HSE06 on r2SCAN geometries gives an O atom (bonded to 1 In and 2 Ga; to 1 In, 2 Ga and 1 Zn without the defect; 2.64 Å from the defect) at an O vacancy (charge +2; the missing O was bonded to 2 In, 1 Ga and 1 Zn; nearest metals In at 2.3 Å, In at 2.5 Å, Ga at 2.5 Å, Zn at 2.5 Å and In at 3.3 Å) in amorphous In-Ga-Zn oxide (In:Ga:Zn = 1:2:1) (remark: such values missed their lab check; a learned potential made the glass) a quadrupole coupling C_Q of ¹⁷O of 4.51 MHz.